DFT results

With DFT-PBE, we obtain for Ga2NP (space group P3m1) (+3% biaxial strain in the (0001) plane) a lattice constant a of 3.661 Å, a lattice constant c of 5.827 Å, a density of 4.527 g/cm³, a mean distance to the nearest neighbour of 2.112 Å, a shortest distance from N to its first shell of neighbours of 1.979 Å and a longest distance from N to its first shell of neighbours of 2.182 Å.

With DFT-PBE, we obtain for SiGe$_5$N$_8$ (space group Pm) a lattice constant a of 8.039 Å, a lattice constant b of 3.081 Å, a lattice constant c of 8.054 Å, a density of 4.833 g/cm³, a mean distance to the nearest neighbour of 1.821 Å and a β of the conventional cell of 119.9 °.

Calculations on IrPt$_3$ (space group P4/mmm) (+1.2% shear, axes [100] and [001]) with DFT-PBE yield a density of states within about 0.2 eV of the Fermi level of 1.710 states/eV per atom, an energy relative to the unstrained cell of 0.710 meV/atom and a shear stress of 1.238 GPa.

Calculations on InGaAlP$_3$ (space group Cm) (biaxially strained by +1.6% in the (100) plane, cell otherwise fixed) with rev-vdW-DF2 yield a computed smallest direct gap of 1.366 eV.